When monoclinic P3 Sb5 Zr4 in Pm is calculated with PBE, the density of states within about 0.4 eV of the Fermi level is 0.266 states/eV per atom. We ran rev-vdW-DF2 on monoclinic C4 Ta2 Ti1 V1 in P2/m (+2% equibiaxial strain in (010), other strain components zero) and found that its density of states within about 0.2 eV of the Fermi level is 0.416 states/eV per atom. Measurements on unstrained C1 Mn3 Sn1 (perovskite, Pm-3m) find a saturation moment per atom of 0.42 μB (ferromagnetic, per Mn atom). When cubic C1 Mn3 Sn1 in Pm-3m (biaxially strained by -1.2% in the (111) plane) is calculated with PBEsol, the net moment is 0.59 μB/atom. When monoclinic Al2 Ga1 Sb4 Sc1 in Cm is calculated with PET-MAD-S 1.6 (machine-learned potential), the volume is 31.1 Å³/atom. When trigonal Al4 S1 Se2 Te1 in P3m1 (same cell size and shape as Ga4TeSe2S) is calculated with MACE-MPA-0+D3(BJ) (machine-learned potential), the elastic constant C44 is 9.75 GPa and the Poisson's ratio (Hill average) is 0.283. When TiS2 in P-3m1 (-3% biaxial strain in the (0001) plane) is calculated with PBE+D3(BJ), the density of states within about 0.2 eV of the Fermi level is 0.230 states/eV per atom, the mean Fermi velocity is 4.202 10⁵ m/s, the energy relative to the unstrained cell is 19.19 meV/atom and the mean in-plane stress, positive in tension is -5.611 GPa. When Mg2MnNi in P63cm is calculated with PBE, the largest spin moment on one atom is 3.520 μB. When orthorhombic Al1 Na1 Te2 in Amm2 is calculated with LDA, the density of states within about 0.2 eV of the Fermi level is 0.384 states/eV per atom and the mean Fermi velocity is 6.364 10⁵ m/s.